Computed values

HSE06 predicts that rhombohedral LiBaPb3B3N6 in R-3m, #166 has a volume of 15.5 Å³/atom. r2SCAN gives trigonal MnCo3Ga2 in P-3m1, #164 a volume of 11.6 Å³/atom. MS-PBEl gives orthorhombic Zr3Nb3Ir2 in Pmm2, #25 (remark: doubtful: it includes the strain energy of another functional's geometry) an energy of formation of -0.44 eV/atom. r2SCAN gives triclinic C16H11N3 in P-1, #2 (under an applied pressure of 2 GPa) (remark: doubtful) a mean electron mass of 5.06 m_e. optB88-vdW predicts that trigonal SnIn4Se7 in P-3m1, #164 has a volume of 27.1 Å³/atom. PET-OMAD-S (machine-learned potential) gives chalcopyrite MgSiN2 a volume of 10.6 Å³/atom. HSE06 gives monoclinic AgCuSe6 in C2/m, #12 a density of states within about 0.2 eV of the Fermi level of 0.265 states/eV per atom. PBEsol+D3(BJ) predicts that GaAl2Sb3 in P63mc has a computed smallest direct gap of 0.379 eV.